Relaxed structures from a DFT study of a Si vacancy near the interface of HfO2/SiO2 on Si0.75Ge0.25(001) strained to Si

They can include metastable forms and reference structures, such as a clean host or a free molecule. Learned potentials proposed many of the starting structures, and made any amorphous part.

A periodic cell (Ge22H4Hf33O130Si99, charge +2), relaxed in HSE06:
288
Lattice="10.8885 0 0 0 10.8885 0 1.0626 -0.3853 38.1647" pbc="T T T"
O 2.864 8.691 0.089
O 2.905 2.807 0.192
Si 4.012 3.991 0.176
O 8.31 8.15 0.2
Si 9.464 9.293 0.195
Si 2.04 7.288 0.323
Si 1.642 1.804 0.404
Si 7.53 1.753 0.426
Si 7.178 7.015 0.378
Si 9.111 3.587 0.465
Si 4.087 9.661 0.582
Si 5.91 3.072 1.408
Si 0.231 8.213 1.53
Si 3.041 5.61 1.614
Si 8.513 0.05 1.658
Ge 8.268 5.405 1.724
Ge 5.57 8.181 1.664
Ge 10.9 2.769 1.77
Ge 2.869 0.336 2.02
Ge 1.545 4.227 2.929
Si 9.816 6.786 2.939
Ge 6.996 9.618 2.961
Si 4.323 6.798 3.14
Si 1.492 9.545 3.078
Si 9.764 1.277 3.193
Si 6.944 4.09 3.215
Ge 2.891 2.444 4.095
Si 0.176 5.469 4.447
Ge 8.371 8.104 4.381
Si 2.878 8.162 4.403
Si 8.348 2.663 4.454
Si 5.592 5.419 4.531
Si 0.179 10.793 4.538
Si 5.63 10.829 4.471
Si 4.214 3.902 5.643
Si 1.561 1.307 5.786
Si 6.949 1.333 5.769
Si 9.717 4.061 5.791
Si 1.541 6.796 5.762
Si 6.996 6.768 5.836
Si 4.24 9.494 5.805
Si 9.685 9.451 5.812
Si 0.198 2.694 7.149
Ge 5.57 2.661 7.147
Ge 2.878 5.334 7.079
Si 2.926 0.002 7.18
Si 8.381 5.424 7.18
Si 5.634 8.129 7.187
Ge 11.047 8.086 7.192
Ge 8.314 10.813 7.172
Si 9.715 1.324 8.508
Si 1.518 4.046 8.546
Ge 6.963 4.072 8.535
Si 4.278 6.711 8.496
Si 4.258 1.318 8.595
Si 9.689 6.748 8.608
Ge 1.537 9.516 8.551
Si 6.959 9.475 8.587
Si 5.649 -0.023 9.945
Si 11.001 -0.049 9.91
Ge 8.331 2.642 9.941
Si 2.919 2.744 9.906
Si 5.6 5.414 9.94
Si 11.069 5.393 9.945
Ge 2.935 8.089 9.925
Si 8.331 8.129 9.956
Si 1.517 1.346 11.121
Si 9.669 4.064 11.274
Si 1.53 6.753 11.318
Si 6.946 6.777 11.283
Si 4.338 9.488 11.272
Si 6.97 1.289 11.394
Si 4.278 4.065 11.355
Si 9.662 9.498 11.35
Ge 2.921 0.041 12.494
Ge 11.024 2.605 12.543
Ge 8.298 5.421 12.691
Si 2.953 5.493 12.696
Si 11.067 8.13 12.668
Si 8.305 -0.075 12.796
Si 5.632 2.684 12.754
Ge 5.654 8.141 12.751
Ge 1.534 4.032 13.863
Si 1.611 9.54 13.865
Si 4.254 1.277 14.053
Si 9.735 1.267 14.057
Si 9.712 6.804 14.057
Si 6.946 4.051 14.156
Si 4.206 6.867 14.184
Ge 7.007 9.473 14.345
Si 2.614 2.462 15.218
Si 10.888 5.169 15.215
Si 0.517 0.127 15.291
Si 8.678 2.917 15.315
Si 3.229 8.729 15.347
Si 5.811 5.715 15.45
Si 5.026 10.375 15.385
Si 8.237 7.786 15.627
O 1.538 1.333 15.685
O 9.781 4.059 15.74
O 7.048 6.701 15.84
H 0.766 5.778 16.317
O 3.034 3.267 16.549
O 8.158 2.147 16.646
O 11.176 10.207 16.69
H 5.27 -0.074 16.786
O 2.456 8.623 16.807
O 5.092 5.388 16.863
O 8.887 8.027 17.105
Si 1.262 9.335 17.681
O 6.479 3.542 17.988
Si 7.85 2.694 18.147
Si 2.577 3.347 18.106
O 10.032 5.879 18.135
O 1.062 3.958 18.207
Si 5.309 4.62 18.268
Si 9.779 7.462 18.359
O 11.208 8.215 18.352
O 9.223 3.445 18.604
O 2.655 1.863 18.703
O 3.823 4.17 18.76
Si 10.497 4.462 18.798
O 1.948 10.24 18.821
O 7.425 1.498 19.111
O 5.941 5.537 19.436
Si 2.052 0.734 19.673
O 9.008 7.718 19.778
O 11.441 1.248 20.034
O 6.657 10.064 20.116
Si 7.519 0.535 20.396
O 10.71 4.701 20.361
O 9.115 0.257 20.57
O 2.922 0.567 21.01
Si 6.38 5.176 20.959
Si 10.375 1.02 21.201
O 7.821 4.522 21.226
Si 9.196 7.976 21.376
Hf 5.994 8.791 21.452
O 5.276 4.153 21.589
O 6.376 6.652 21.646
O 10.365 8.934 21.738
O 7.068 1.2 21.785
O 3.25 5.755 21.826
O 10.025 2.405 22.041
Hf 9.705 4.453 21.983
O 4.151 8.225 22.034
O 9.315 6.565 22.221
O 7.853 8.552 22.187
O 2.851 3.145 22.321
O 1.557 7.7 22.301
Si 3.887 4.365 22.352
O 11.021 0.268 22.483
Si 3.016 7.184 22.525
O 5.407 10.259 22.725
Hf 3.136 1.034 22.925
O 11.275 4.802 23.296
Hf 0.697 9.231 23.271
O 2.589 9.958 23.431
Hf 7.573 6.634 23.477
Hf 6.576 0.847 23.674
O 4.89 1.939 23.72
O 1.581 1.817 23.866
O 3.841 4.594 24.006
O 6.466 5.009 23.981
Hf 10.434 1.542 24.099
O 8.852 4.863 24.093
O 8.404 1.985 24.153
O 3.348 7.207 24.198
O 5.877 7.607 24.192
Hf 1.839 3.829 24.323
Hf 4.441 9.191 24.273
O 11.461 7.83 24.807
Hf 10.428 6.034 24.871
O 8.729 7.439 24.928
O 10.646 10.615 24.886
O 6.217 10.155 25.041
Hf 5.037 5.92 25.144
O 3.709 0.338 25.21
Hf 7.498 3.608 25.164
O 11.005 3.066 25.409
O 1.375 5.486 25.601
O 6.571 1.679 25.676
Hf 4.534 2.2 25.846
O 2.708 3.012 26.047
O 5.585 4.012 26.093
Hf 2.153 7.319 26.158
O 3.706 8.777 26.172
O 6.699 6.276 26.481
O 3.754 6.032 26.669
O 8.616 9.771 26.665
O 9.795 6.003 26.754
Hf 6.837 -0.238 26.891
Hf 8.307 7.584 26.923
Hf 10.534 10.433 26.934
O 1.459 0.782 27.02
O 1.282 9.126 27.019
Hf 3.022 10.48 27.047
O 7.987 3.757 27.06
O 9.936 1.462 27.194
Hf 0.943 2.722 27.306
O 4.681 0.92 27.498
O 6.515 8.828 27.7
Hf 6.512 4.927 28.045
O 1.928 6.898 28.219
O 9.983 7.938 28.169
O 7.259 1.145 28.326
O 10.387 3.919 28.362
Hf 8.873 2.502 28.516
O 2.242 3.799 28.485
O 4.907 3.697 28.639
Hf 3.381 5.482 28.65
O 8.038 6.169 28.697
Hf 9.971 5.871 28.88
O 5.224 6.411 28.998
O 2.774 9.716 29.01
O 10.63 10.334 29.024
Hf 0.84 8.52 29.119
Hf 5.593 1.885 29.337
O 0.933 1.881 29.534
Hf 5.788 8.344 29.522
O 7.301 3.469 29.557
O 5.4 10.488 29.784
O 3.737 1.517 30.072
O 11.062 6.955 30.279
O 9.262 1.867 30.416
Hf 2.369 2.988 30.363
O 2.898 5.131 30.548
O 7.402 8.224 30.512
Hf 10.902 0.495 30.725
Hf 3.603 10.374 30.651
O 9.564 4.628 30.96
O 4.427 8.489 31.03
O 0.939 9.371 31.034
O 5.878 2.476 31.398
Hf 7.943 3.241 31.523
O 1.956 0.868 31.783
O 1.104 3.697 31.855
Si 7.74 8.432 32.07
O 3.547 3.414 32.221
Si 10.618 4.492 32.16
O 7.094 4.924 32.232
Hf 11.186 7.868 32.27
O 9.903 0.104 32.434
O 2.428 7.227 32.42
O 9.197 7.884 32.364
O 7.476 9.979 32.441
Hf 2.55 5.207 32.624
Si 4.855 2.607 32.656
O 7.852 1.74 32.821
O 11.27 5.82 32.798
O 3.257 9.863 32.833
O 6.541 7.607 32.897
Si 8.429 0.262 33.053
Si 2.771 0.484 33.149
O 4.267 1.155 33.093
O 4.768 5.973 33.11
Hf 4.109 7.981 33.059
Si 6.415 5.958 33.226
O 9.853 3.575 33.296
O 5.461 3.325 34
O 11.23 8.704 34.096
O 1.971 0.762 34.5
O 2.515 5.284 34.618
O 7.243 5.851 34.641
O 8.268 0.049 34.681
Si 10.045 3.412 34.927
O 3.485 7.737 34.953
O 11.566 2.864 35.328
O 9.328 7.435 35.442
O 3.528 2.535 35.543
O 8.877 2.459 35.49
Si 5.143 2.805 35.506
O 9.661 4.874 35.503
Si 10.81 8.136 35.521
Si 2.013 1.923 35.624
Si 8.528 6.044 35.606
Si 2.543 6.572 35.58
Si 7.841 1.222 35.682
O 6.245 1.609 35.702
O 1.03 7.042 35.959
O 5.439 3.829 36.764
O 10.799 9.22 36.786
O 1.977 1.225 37.108
O 7.866 5.999 37.106
O 3.068 6.128 37.075
O 8.131 0.694 37.194
H 10.719 3.656 37.345
H 5.729 9.975 37.574

A periodic cell (Ge22H4Hf33O130Si99), relaxed in HSE06:
288
Lattice="10.8885 0 0 0 10.8885 0 1.0626 -0.3853 38.1647" pbc="T T T"
O 8.303 8.149 0.148
O 2.868 8.61 0.111
O 2.722 2.764 0.191
Si 9.501 9.249 0.204
Si 1.491 1.727 0.431
Si 4.057 3.655 0.4
Si 7.149 7.042 0.397
Si 2.087 7.187 0.362
Si 8.99 3.567 0.5
Si 7.427 1.757 0.573
Si 4.006 9.674 0.64
Si 0.22 8.102 1.528
Si 8.578 0.041 1.617
Si 3.135 5.515 1.632
Ge 8.18 5.395 1.732
Ge 5.571 8.248 1.681
Ge 10.827 2.821 1.763
Ge 2.704 0.318 2.032
Si 5.628 2.411 1.987
Ge 1.522 4.242 2.907
Si 9.753 6.75 2.928
Ge 7.055 9.667 2.948
Si 1.4 9.494 3.048
Si 4.34 6.815 3.139
Si 9.743 1.308 3.203
Si 6.872 4.036 3.158
Ge 2.775 2.435 4.047
Si 5.64 0.355 4.063
Ge 8.352 8.124 4.348
Si 8.359 2.749 4.45
Si 0.194 5.519 4.42
Si 2.896 8.23 4.36
Si 5.595 5.411 4.517
Si 0.14 10.792 4.524
Si 4.162 3.909 5.581
Si 4.303 9.725 5.566
Si 6.96 1.391 5.703
Si 1.562 6.861 5.728
Si 1.501 1.332 5.773
Si 9.736 4.127 5.774
Si 6.974 6.805 5.804
Si 9.652 9.464 5.802
Ge 2.869 5.37 7.032
Si 5.601 8.268 7.038
Ge 8.281 -0.02 7.113
Si 2.95 0.054 7.089
Ge 5.56 2.704 7.079
Si 11.062 2.737 7.136
Si 8.376 5.483 7.149
Ge 11.048 8.125 7.16
Si 4.277 6.803 8.394
Si 4.256 1.365 8.542
Si 9.689 1.358 8.473
Si 1.514 4.089 8.515
Ge 6.951 4.113 8.481
Si 6.938 9.521 8.528
Ge 1.56 9.569 8.484
Si 9.691 6.79 8.583
Si 11.007 -0.002 9.849
Si 5.638 0.016 9.899
Ge 8.309 2.687 9.897
Si 2.918 2.784 9.863
Si 11.064 5.43 9.916
Si 5.589 5.49 9.857
Ge 2.933 8.134 9.87
Si 8.317 8.182 9.902
Si 1.515 1.386 11.083
Si 9.664 4.094 11.239
Si 6.942 6.819 11.232
Si 4.331 9.525 11.234
Si 4.279 4.126 11.293
Si 1.532 6.796 11.279
Si 9.665 9.543 11.296
Si 6.96 1.329 11.354
Ge 2.913 0.079 12.449
Ge 11.021 2.642 12.506
Ge 8.291 5.462 12.639
Si 11.06 8.172 12.625
Si 5.622 2.733 12.703
Si 2.951 5.532 12.658
Ge 5.65 8.173 12.708
Si 8.306 -0.033 12.75
Ge 1.535 4.065 13.836
Si 1.606 9.579 13.833
Si 4.246 1.319 14.007
Si 9.733 1.303 14.029
Si 9.705 6.84 14.02
Si 6.947 4.088 14.113
Si 4.21 6.896 14.157
Ge 7.011 9.506 14.303
Si 2.611 2.491 15.186
Si 10.876 5.2 15.172
Si 0.516 0.164 15.258
Si 8.672 2.955 15.277
Si 3.231 8.764 15.303
Si 5.025 10.412 15.332
Si 5.822 5.742 15.419
Si 8.235 7.819 15.595
O 1.536 1.367 15.68
O 9.772 4.095 15.73
O 7.044 6.738 15.839
H 0.738 5.809 16.289
O 3.041 3.274 16.541
O 8.147 2.196 16.625
H 5.258 -0.04 16.738
O 11.177 10.248 16.673
O 2.464 8.662 16.782
O 5.135 5.38 16.851
O 8.887 8.043 17.093
Si 1.267 9.369 17.643
Si 7.862 2.702 18.134
Si 2.582 3.368 18.087
O 6.466 3.517 18.06
O 1.066 3.976 18.206
O 10.044 5.908 18.159
Si 5.315 4.63 18.261
Si 9.787 7.495 18.338
O 11.212 8.254 18.335
O 9.225 3.467 18.604
O 2.659 1.897 18.724
O 3.821 4.201 18.751
Si 10.502 4.479 18.788
O 1.951 10.264 18.806
O 7.495 1.476 19.097
O 5.941 5.549 19.442
Si 2.054 0.748 19.663
O 9.029 7.749 19.778
O 11.441 1.249 20.044
O 6.668 10.071 20.131
Si 7.535 0.542 20.401
O 10.714 4.692 20.363
O 9.123 0.241 20.625
O 2.92 0.572 21.01
Si 6.387 5.175 20.957
Si 10.391 1.016 21.221
O 7.828 4.522 21.24
Si 9.208 7.977 21.378
Hf 6.008 8.787 21.453
O 5.284 4.154 21.599
O 6.383 6.647 21.658
O 7.062 1.217 21.782
O 3.259 5.756 21.841
O 10.37 8.929 21.778
Hf 9.719 4.451 21.984
O 10.04 2.401 22.063
O 4.168 8.223 22.055
O 9.322 6.561 22.219
O 7.861 8.546 22.193
O 2.861 3.145 22.334
O 1.573 7.701 22.319
Si 3.897 4.365 22.364
O 11.051 0.268 22.5
Si 3.031 7.184 22.544
O 5.431 10.25 22.735
Hf 3.141 1.031 22.923
O 11.285 4.793 23.312
Hf 0.711 9.229 23.295
O 2.608 9.958 23.444
Hf 7.586 6.623 23.485
Hf 6.588 0.848 23.676
O 4.895 1.925 23.731
O 1.598 1.813 23.883
O 3.853 4.593 24.019
O 6.481 5 23.998
Hf 10.45 1.539 24.117
O 8.865 4.858 24.107
O 8.418 1.978 24.166
O 3.362 7.204 24.215
O 5.894 7.597 24.215
Hf 1.854 3.823 24.344
Hf 4.46 9.189 24.29
O 11.473 7.821 24.826
Hf 10.437 6.025 24.893
O 8.737 7.427 24.944
O 10.657 10.609 24.903
O 6.238 10.153 25.05
O 3.729 0.321 25.235
Hf 7.512 3.601 25.189
Hf 5.055 5.909 25.166
O 11.02 3.054 25.431
O 1.387 5.477 25.619
O 6.585 1.674 25.684
Hf 4.547 2.179 25.87
O 2.726 3.001 26.062
O 5.596 3.998 26.107
Hf 2.171 7.307 26.179
O 3.724 8.765 26.189
O 6.714 6.259 26.506
O 3.767 6.016 26.684
O 8.629 9.758 26.686
O 9.801 5.988 26.771
Hf 6.848 -0.244 26.91
Hf 8.321 7.569 26.946
O 1.476 0.767 27.03
O 1.298 9.112 27.038
Hf 10.548 10.422 26.958
O 7.998 3.742 27.087
Hf 3.04 10.464 27.075
O 9.949 1.448 27.219
Hf 0.959 2.704 27.337
O 4.706 0.898 27.515
O 6.518 8.826 27.718
Hf 6.53 4.91 28.077
O 1.959 6.892 28.237
O 9.995 7.92 28.189
O 7.276 1.135 28.345
O 10.402 3.906 28.376
O 2.263 3.78 28.5
Hf 8.891 2.486 28.556
O 4.932 3.683 28.661
Hf 3.4 5.463 28.677
O 8.047 6.162 28.723
Hf 9.979 5.849 28.916
O 5.241 6.399 29.018
O 2.792 9.714 29.035
O 10.646 10.317 29.038
Hf 0.854 8.501 29.142
Hf 5.622 1.875 29.39
O 0.947 1.865 29.538
Hf 5.799 8.341 29.55
O 7.319 3.445 29.596
O 5.427 10.493 29.822
O 3.754 1.511 30.078
O 11.088 6.924 30.281
O 9.287 1.845 30.441
Hf 2.38 2.97 30.391
O 7.416 8.239 30.529
O 2.91 5.098 30.56
Hf 3.622 10.371 30.683
Hf 10.921 0.472 30.753
O 9.578 4.616 30.958
O 4.434 8.483 31.039
O 0.94 9.346 31.048
O 5.887 2.47 31.454
Hf 7.963 3.21 31.586
O 1.971 0.847 31.779
O 1.103 3.667 31.871
Si 7.755 8.401 32.097
O 3.558 3.392 32.249
Si 10.619 4.47 32.175
O 7.092 4.89 32.257
Hf 11.201 7.843 32.304
O 2.437 7.201 32.42
O 9.209 7.829 32.354
O 9.925 0.071 32.451
O 7.509 9.935 32.513
Si 4.864 2.596 32.729
Hf 2.56 5.179 32.66
O 7.869 1.682 32.833
O 11.28 5.794 32.808
O 3.249 9.841 32.841
O 6.54 7.573 32.891
Si 8.466 0.221 33.12
O 4.267 1.124 33.088
O 4.765 5.949 33.109
Hf 4.106 7.958 33.089
Si 2.768 0.466 33.168
Si 6.411 5.928 33.249
O 9.815 3.561 33.287
O 5.43 3.296 34.095
O 11.235 8.682 34.1
O 1.942 0.754 34.489
O 2.533 5.25 34.625
O 8.346 0.02 34.744
O 7.225 5.84 34.655
Si 10.007 3.39 34.947
O 3.477 7.698 34.953
O 11.539 2.849 35.292
O 9.325 7.418 35.408
O 8.82 2.446 35.468
O 9.635 4.864 35.486
Si 10.81 8.106 35.534
O 6.213 1.443 35.593
O 3.51 2.467 35.579
Si 5.142 2.682 35.605
Si 8.512 6.041 35.633
Si 2.543 6.529 35.61
Si 7.827 1.18 35.742
Si 1.972 1.892 35.654
O 1.018 6.982 35.92
O 10.837 9.181 36.779
O 5.545 3.514 36.962
O 1.853 1.172 37.097
O 7.84 6.024 37.109
O 3.074 6.079 37.076
O 8.034 0.766 37.278
H 10.588 3.544 37.343
H 5.614 9.996 37.615

A periodic cell (Ge22H4Hf33O130Si99, charge +1, net moment 1 μB), relaxed in HSE06:
288
Lattice="10.8885 0 0 0 10.8885 0 1.0626 -0.3853 38.1647" pbc="T T T"
O 2.688 2.747 0.192
O 8.345 8.088 0.183
Si 9.52 9.21 0.194
Si 1.462 1.697 0.348
Si 2.062 7.016 0.27
Si 4.046 9.428 0.293
Si 4.027 3.63 0.378
Si 7.176 6.992 0.403
Si 8.991 3.527 0.529
Si 7.4 1.719 0.593
Ge 2.686 0.023 1.543
Si 0.27 8.064 1.491
Si 8.575 0.005 1.616
Si 3.153 5.477 1.631
Ge 5.584 8.23 1.63
Ge 10.846 2.746 1.773
Ge 8.185 5.355 1.76
Si 5.57 2.402 2.006
Ge 1.519 4.241 2.881
Si 9.773 6.745 2.913
Ge 7.029 9.66 2.939
Si 1.469 9.483 2.986
Si 4.351 6.827 3.111
Si 9.725 1.286 3.21
Si 6.85 4.018 3.193
Si 5.629 0.35 4.108
Si 2.931 8.243 4.349
Ge 8.4 8.169 4.343
Ge 2.796 2.883 4.444
Si 0.202 5.53 4.442
Si 8.365 2.75 4.467
Si 5.654 5.499 4.521
Si 0.232 10.834 4.468
Si 4.314 9.729 5.596
Si 6.961 1.415 5.727
Si 1.579 6.897 5.728
Si 1.563 1.351 5.799
Si 4.273 4.146 5.793
Si 9.748 4.133 5.789
Si 7.039 6.862 5.819
Si 9.723 9.527 5.775
Ge 8.329 0.02 7.114
Si 2.991 0.075 7.131
Si 5.649 8.308 7.062
Ge 5.613 2.743 7.151
Si 0.206 2.77 7.16
Ge 2.872 5.522 7.163
Si 8.407 5.509 7.169
Ge 11.066 8.168 7.164
Si 9.722 1.391 8.499
Ge 7 4.155 8.534
Si 4.328 6.898 8.475
Ge 1.582 9.596 8.509
Si 6.991 9.563 8.541
Si 4.285 1.4 8.579
Si 1.54 4.126 8.55
Si 9.723 6.823 8.595
Si 11.035 0.028 9.877
Si 5.684 0.054 9.919
Ge 8.355 2.725 9.938
Si 2.946 2.821 9.895
Si 5.625 5.53 9.9
Si 11.087 5.469 9.946
Ge 2.963 8.204 9.931
Si 8.351 8.212 9.921
Si 1.54 1.423 11.109
Si 9.696 4.136 11.278
Si 4.308 4.162 11.325
Si 1.561 6.832 11.306
Si 6.979 6.86 11.267
Si 4.373 9.586 11.274
Si 9.692 9.572 11.322
Si 6.994 1.365 11.382
Ge 2.946 0.13 12.482
Ge 11.049 2.677 12.535
Si 5.652 2.767 12.731
Ge 8.318 5.498 12.677
Si 2.976 5.566 12.686
Ge 5.681 8.214 12.738
Si 11.086 8.203 12.653
Si 8.332 -0.004 12.776
Si 1.637 9.614 13.847
Ge 1.561 4.099 13.863
Si 9.758 1.334 14.049
Si 4.276 1.359 14.043
Si 6.971 4.121 14.143
Si 9.733 6.873 14.053
Si 4.235 6.933 14.175
Ge 7.035 9.543 14.335
Si 2.632 2.523 15.214
Si 10.902 5.23 15.206
Si 0.538 0.189 15.275
Si 8.693 2.979 15.305
Si 3.252 8.795 15.326
Si 5.835 5.773 15.443
Si 5.048 10.446 15.364
Si 8.253 7.849 15.621
O 1.558 1.392 15.688
O 9.796 4.12 15.744
O 7.06 6.77 15.848
H 0.77 5.836 16.319
O 8.164 2.206 16.638
O 3.046 3.309 16.564
O 11.19 10.261 16.676
H 5.285 -0.006 16.768
O 2.471 8.676 16.789
O 5.13 5.417 16.862
O 8.9 8.073 17.11
Si 1.275 9.383 17.658
O 6.464 3.54 18.024
Si 7.855 2.719 18.146
Si 2.581 3.391 18.114
O 1.063 3.995 18.218
O 10.048 5.924 18.155
Si 5.316 4.649 18.268
O 11.221 8.267 18.345
Si 9.794 7.508 18.358
O 9.218 3.488 18.609
O 2.66 1.917 18.736
O 3.823 4.226 18.765
Si 10.497 4.497 18.803
O 1.964 10.283 18.805
O 7.465 1.505 19.111
O 5.952 5.557 19.444
Si 2.056 0.763 19.675
O 9.024 7.752 19.785
O 11.439 1.256 20.043
O 6.656 10.077 20.125
Si 7.523 0.547 20.403
O 10.705 4.714 20.374
O 9.116 0.252 20.598
O 2.921 0.577 21.016
Si 6.376 5.179 20.966
Si 10.38 1.02 21.214
O 7.815 4.522 21.243
Si 9.192 7.98 21.388
Hf 5.992 8.795 21.453
O 5.267 4.157 21.592
O 6.369 6.651 21.663
O 7.06 1.208 21.792
O 3.241 5.755 21.834
O 10.354 8.934 21.776
Hf 9.703 4.452 21.993
O 10.025 2.403 22.056
O 4.154 8.221 22.052
O 9.304 6.564 22.226
O 7.844 8.552 22.195
O 2.847 3.142 22.332
O 1.557 7.703 22.311
Si 3.879 4.365 22.359
O 11.035 0.268 22.492
Si 3.014 7.183 22.538
O 5.412 10.25 22.737
Hf 3.13 1.03 22.932
O 11.27 4.794 23.313
Hf 0.696 9.227 23.293
O 2.592 9.956 23.442
Hf 7.566 6.623 23.489
Hf 6.574 0.841 23.685
O 4.882 1.923 23.739
O 1.579 1.811 23.879
O 3.834 4.593 24.013
O 6.465 4.996 23.997
Hf 10.43 1.534 24.109
O 8.847 4.853 24.105
O 8.4 1.976 24.166
O 3.342 7.201 24.21
O 5.875 7.593 24.219
Hf 1.838 3.82 24.34
Hf 4.441 9.183 24.289
O 11.455 7.815 24.822
Hf 10.417 6.019 24.893
O 8.718 7.423 24.948
O 10.636 10.604 24.897
O 6.216 10.144 25.053
O 3.707 0.317 25.237
Hf 7.494 3.595 25.189
Hf 5.036 5.903 25.161
O 10.997 3.05 25.423
O 1.366 5.47 25.621
O 6.569 1.664 25.691
Hf 4.53 2.172 25.875
O 2.706 2.993 26.054
O 5.577 3.992 26.103
Hf 2.15 7.301 26.172
O 3.703 8.759 26.188
O 6.692 6.246 26.505
O 3.745 6.007 26.677
O 8.606 9.746 26.686
O 9.772 5.971 26.77
Hf 6.824 -0.263 26.915
Hf 8.293 7.56 26.947
Hf 10.524 10.413 26.949
O 1.453 0.756 27.027
O 1.273 9.101 27.037
O 7.975 3.728 27.091
Hf 3.017 10.454 27.074
O 9.924 1.438 27.215
Hf 0.929 2.692 27.32
O 4.687 0.882 27.519
O 6.501 8.805 27.728
Hf 6.503 4.894 28.072
O 1.932 6.875 28.232
O 9.968 7.903 28.187
O 7.254 1.114 28.351
O 10.379 3.888 28.374
O 2.237 3.753 28.488
Hf 8.866 2.472 28.556
O 4.904 3.655 28.647
Hf 3.369 5.443 28.656
O 8.017 6.147 28.724
Hf 9.948 5.832 28.906
O 5.207 6.375 29.018
O 2.766 9.69 29.035
O 10.616 10.301 29.033
Hf 0.825 8.484 29.133
Hf 5.594 1.856 29.379
O 0.912 1.84 29.538
O 7.286 3.423 29.596
Hf 5.769 8.314 29.556
O 5.396 10.457 29.82
O 3.73 1.481 30.077
O 11.056 6.907 30.278
O 9.253 1.825 30.447
Hf 2.352 2.938 30.37
O 2.88 5.072 30.543
O 7.38 8.218 30.548
Hf 10.886 0.451 30.747
Hf 3.597 10.337 30.683
O 9.533 4.597 30.939
O 0.904 9.324 31.044
O 4.407 8.454 31.063
O 5.858 2.448 31.452
Hf 7.926 3.184 31.583
O 1.948 0.812 31.769
O 1.062 3.644 31.845
Si 10.579 4.45 32.146
Si 7.714 8.378 32.115
O 3.52 3.363 32.239
O 7.066 4.866 32.276
Hf 11.156 7.82 32.285
O 2.393 7.179 32.421
O 9.168 7.804 32.373
O 9.893 0.049 32.456
O 7.474 9.911 32.543
Hf 2.513 5.152 32.613
Si 4.829 2.572 32.717
O 7.835 1.661 32.848
O 11.237 5.771 32.785
O 6.502 7.549 32.912
O 3.217 9.812 32.873
Si 8.437 0.201 33.126
O 4.238 1.102 33.095
O 4.724 5.918 33.108
Hf 4.054 7.922 33.109
Si 2.739 0.443 33.16
O 9.769 3.545 33.265
Si 6.369 5.904 33.254
O 5.398 3.274 34.087
O 11.205 8.652 34.097
O 1.901 0.761 34.468
O 2.438 5.151 34.582
O 7.168 5.819 34.679
O 8.329 0.012 34.761
Si 9.96 3.387 34.916
O 3.418 7.575 34.979
O 11.491 2.858 35.27
O 9.271 7.414 35.424
O 8.783 2.449 35.479
O 9.598 4.857 35.471
Si 10.772 8.073 35.519
O 6.18 1.426 35.606
Si 1.926 1.915 35.605
O 3.477 2.459 35.584
Si 5.109 2.666 35.587
Si 8.471 6.025 35.626
Si 2.453 6.406 35.585
Si 7.798 1.176 35.74
O 11.839 6.926 35.917
O 10.823 9.15 36.775
O 5.518 3.496 36.957
O 1.774 1.205 37.057
O 2.893 5.829 37.053
O 7.837 5.987 37.126
O 7.994 0.777 37.294
H 5.733 9.662 37.264
H 10.546 3.515 37.36
O 4.047 7.897 37.987
